First-principles data

* In2Ti6CO (space group Fm-3m): DFT (r2SCAN) interband ε2 (3 eV) 14, interband ε2 (5 eV) 8.0
* Sb2AsSe (space group Cm): r2SCAN+rVV10 interband ε2 (0.5 eV) 43, interband ε2 (0.75 eV) 42, interband ε2 (1 eV) 37, interband ε2 (1.25 eV) 39, interband ε2 (1.5 eV) 32, interband ε2 (2 eV) 29
* Tl3Y5 (space group P6_3/mcm): DFT (r2SCAN) interband ε2 (0.5 eV) 39, interband ε2 (0.75 eV) 33, interband ε2 (1 eV) 21, interband ε2 (1.25 eV) 22, interband ε2 (1.5 eV) 25, interband ε2 (2 eV) 19
* AgNbZr (space group P4/nmm): DFT (r2SCAN) interband ε2 (0.5 eV) 47, interband ε2 (0.75 eV) 35, interband ε2 (1 eV) 30, interband ε2 (1.25 eV) 27, interband ε2 (1.5 eV) 27, interband ε2 (2 eV) 27
* Al3Pd2Ti3 (space group Immm): DFT (r2SCAN) interband ε2 (3 eV) 14, interband ε2 (5 eV) 9.7
* Ba2Pt4AgZn3 (space group P-4m2): DFT (r2SCAN) interband ε2 (3 eV) 12, interband ε2 (5 eV) 4.9
* YNi2Si3 (space group I4/mmm): DFT (r2SCAN) interband ε2 (3 eV) 13, interband ε2 (5 eV) 8.7
* CaPd2Zn3 (space group Cmcm): DFT (r2SCAN) interband ε2 (3 eV) 7.3, interband ε2 (5 eV) 5.2
* Pd4NiFe (space group Cmmm): DFT (r2SCAN) interband ε2 (3 eV) 10, interband ε2 (5 eV) 4.9
* TiFe2Sr3O9 (space group P4/mmm): r2SCAN+U interband ε2 (0.5 eV) 5.7, interband ε2 (0.75 eV) 6.2, interband ε2 (1 eV) 7.9, interband ε2 (1.25 eV) 7.6, interband ε2 (1.5 eV) 4.1, interband ε2 (2 eV) 2.8
* Ga3ZnLa (space group I4mm): DFT (r2SCAN) interband ε2 (0.5 eV) 78, interband ε2 (0.75 eV) 53, interband ε2 (1 eV) 42, interband ε2 (1.25 eV) 35, interband ε2 (1.5 eV) 31, interband ε2 (2 eV) 30
* Bi2Rh3As (space group Cmc2_1): DFT (r2SCAN) interband ε2 (0.5 eV) 52, interband ε2 (0.75 eV) 47, interband ε2 (1 eV) 38, interband ε2 (1.25 eV) 35, interband ε2 (1.5 eV) 33, interband ε2 (2 eV) 22
* MoMgSc2 (space group Pmmm): DFT (r2SCAN) interband ε2 (0.5 eV) 71, interband ε2 (0.75 eV) 63, interband ε2 (1 eV) 31, interband ε2 (1.25 eV) 20, interband ε2 (1.5 eV) 16, interband ε2 (2 eV) 16
* Ni4BaAs2 (space group R-3m): DFT (r2SCAN) interband ε2 (3 eV) 7.3, interband ε2 (5 eV) 7.7
* Ga4Y3Ge2 (space group C2/m): DFT (r2SCAN) interband ε2 (0.5 eV) 20, interband ε2 (0.75 eV) 11, interband ε2 (1 eV) 19, interband ε2 (1.25 eV) 24, interband ε2 (1.5 eV) 25, interband ε2 (2 eV) 23
* Y2Pt4SnSi3 (space group P-4m2): DFT (r2SCAN) interband ε2 (0.5 eV) 40, interband ε2 (0.75 eV) 20, interband ε2 (1 eV) 14, interband ε2 (1.25 eV) 15, interband ε2 (1.5 eV) 14, interband ε2 (2 eV) 17